DFT results

1. DyLa2Te6Tl3 in C2/m: r2SCAN+rVV10 effective mass of electrons along the crystallographic a axis 0.50 mₑ, electron effective mass along b 0.86 mₑ, effective electron mass along c* 2.2 mₑ
2. PtCuAgAu in #99: DFT (r2SCAN) calculated band-gap energy 0.00 eV
3. Sn<sub>5</sub>AsP<sub>4</sub> in #71: DFT (r2SCAN) calculated SOC-corrected band gap 0.00 eV
4. C<sub>3</sub>H<sub>9</sub>Cl<sub>3</sub>GaOP in #9: r2SCAN+rVV10 per-atom electron population of the occupied C(2p) states 3.6, DOS-weighted average of E − E<sub>VBM</sub> over occupied C 2p states -3.30 eV, per-atom electron population of the occupied P(3p) states 2.0, DOS-weighted average of E − E<sub>VBM</sub> over occupied P 3p states -5.29 eV, per-atom electron population of the occupied O(2p) states 4.9, DOS-weighted average of E − E<sub>VBM</sub> over occupied O 2p states -2.62 eV